Calculated properties

According to HSE06, F at the O position adjacent to interstitial F in monoclinic HfO2 (P21/c) (charge -1, spin 1/2, on the O site with 3 Hf at a mean 2.08 Å, about C1 symmetry, nucleus: Hf with 7 O at 2.04 to 2.21 Å, 4.06 Å from the atom with the most spin) (remark: hardly checked against measurements for such a metal; the orbital term is left out, and may be large; the isotropic part lacks core polarization) has a smallest-magnitude principal value of the ¹⁷⁷Hf hyperfine tensor of 19.8 MHz, a principal component of A(¹⁷⁷Hf) with the second-largest magnitude of 21.6 MHz and a ¹⁷⁷Hf principal hyperfine coupling constant (largest in magnitude) of 22.6 MHz.
At the HSE06 level, Cu at the Hf position in monoclinic HfZrO4 (Pc) (polar orthorhombic phase, Hf and Zr in alternate (001) planes, charge +2, spin 3/2, about C1 symmetry, nucleus: Hf with 7 O at 2.04 to 2.21 Å, 3.64 Å from the atom with the most spin) (remark: hardly checked against measurements for such a metal; a lower, rearranged state exists; the isotropic part lacks core polarization) shows a smallest-magnitude principal value of the ¹⁷⁷Hf hyperfine tensor of -8.75 MHz, a principal component of A(¹⁷⁷Hf) with the second-largest magnitude of -9.24 MHz and a ¹⁷⁷Hf principal hyperfine coupling constant (largest in magnitude) of -9.43 MHz.
According to HSE06, F at the O position in tetragonal HfSiO4 (I41/amd) (charge 0, spin 1/2, about Cs symmetry, nucleus: Hf with 8 O at 2.11 to 2.26 Å, 4.82 Å from the atom with the most spin) (remark: this charge is never the stable one; the isotropic part lacks core polarization) has a smallest-magnitude principal value of the ¹⁷⁷Hf hyperfine tensor of 16.8 MHz, a principal component of A(¹⁷⁷Hf) with the second-largest magnitude of 17.0 MHz and a ¹⁷⁷Hf principal hyperfine coupling constant (largest in magnitude) of 20.6 MHz.